Computed values

Compound	Symmetry	System	Method	Enthalpy of formation [eV per atom]
PrCuO3	Pnma	no spin	r²SCAN+U	-2.2